Simulation summary

ordered Mo$_{0.5}$W$_{0.5}$S$_3$ (C2/m, No. 12) / GGA-PBEsol (remark: doubtful: the cell and its end members may not have kept one structure) / energy of mixing from MoS3 and WS3 in the Imma structure -1.347 meV/atom
Ca$_2$LaBiO$_6$ (C2/m, No. 12) / GGA-PBEsol / formation energy -2.41 eV per atom
MnBeZn$_2$O$_4$ (I$\bar{4}$2m, No. 121) / PET-OMat-S (machine-learned potential) (remark: without LO-TO splitting) / highest zone-center phonon frequency 644 cm⁻¹
chalcopyrite CuBSe$_2$ (I$\bar{4}$2d, No. 122), -4.5% biaxial strain in the (100) plane / PET-OMat-S (machine-learned potential) / volume 16.4 Å³ per atom
MoCuNi2 (I4/mmm), on the lattice of MoPtNi2 / HSE / density of states within about 0.2 eV of the Fermi level 0.448 states/eV per atom / spin polarisation near the Fermi level 21.53 % / largest spin moment on one atom 0.529 μB
MgCdZnTeO$_6$ (R3, No. 146) / GGA-PBEsol / hole mass (harmonic mean over directions) 2.420 m_e / shear modulus (Hill average) 63.50 GPa / Young's modulus (Hill average) 165.4 GPa / elastic constant C11 268.0 GPa / elastic constant C12 124.5 GPa
CaSe$_2$ (C2/c, No. 15) / HSE / calculated smallest direct gap 1.381 eV
NiAs-type barium oxide (P6$_3$/mmc, No. 194), -2% biaxial strain in the (10-10) plane / rigid-ion Morse (force field) / volume 20.5 Å³ per atom